Calculated properties

Formula & Space group & Case & Functional & Size of cubic forces relative to harmonic forces in per cent for classical thermal motion & Percentage share of four-phonon interactions in the scattering of heat-conducting phonons & Percent of lattice heat conduction due to interband phonon tunneling \\
\hline
LiMnO(AsO4) & P-1, triclinic & 600 K & r2SCAN+U & 22 & 19 & 24 \\
PdV2O6 & C2/c, monoclinic & 300 K & r2SCAN & 15 & 21 & 11 \\
ordered In0.25Al0.75N & Cm, monoclinic & 300 K & r2SCAN & 13 & 3 & 0.00 \\
Cu6SnWSe8 & F-43m, cubic & 600 K & r2SCAN & 29 & 22 & 7 \\
SbOF3 & P212121 & at 600 K & r2SCAN & 23 & 28 & 40 \\
Ba3Fe2WO9 & P63mc, hexagonal & 300 K & r2SCAN+U & 16 & 7 & 19 \\
BaNiF4 & Cmc21, orthorhombic & 300 K & r2SCAN+U & 22 & 17 & 24 \\
MgTe & Fm-3m & at 300 K & r2SCAN+rVV10 & 24 & 22 & 2 \\
Ba3LaInSe6 & R-3c & at 300 K & r2SCAN+rVV10 & 19 & 6 & 17 \\
ZnMn2GeO6 & R3, rhombohedral & 600 K & r2SCAN+U & 20 & 16 & 18 \\
orthorhombic GeS2 & Fdd2, orthorhombic & 300 K & r2SCAN+rVV10 & 16 & 35 & 20 \\
M'-GdTaO4 & - & 300 K & r2SCAN & 14 & 4 & 4 \\
InGa4Sb5 & R3m & at 600 K & r2SCAN+rVV10 & 24 & 32 & 2 \\
ordered WSe0.5S1.5 & Pm, monoclinic & 600 K & r2SCAN+rVV10 & 17 & 5 & 0.00 \\
BiAuO3 & Pnma, orthorhombic & 300 K & r2SCAN+rVV10 & 15 & 5 & 5 \\
fct FePt & - & 600 K & r2SCAN & 22 & 14 & 2 \\